Simulation summary

Formula	Case	Method	Remark	Preferred charge state for a Fermi level at the valence band top of amorphous InGaZn4O7 [e]
an O vacancy with added NH near the interface of amorphous HfO2 on amorphous InGaZn4O7	0.2 Å into the amorphous HfO2 from interface 1	DFT-HSE06	one site in one model; shallow levels aren't counted; the passivant doesn't stay bonded at the defect; the defect moves or rebonds away from this site; a nearby site is lower; a lower state of another sort isn't counted; includes a wider rearrangement of the stack; a more oxidized form may be more stable; its depth differs with its charge	6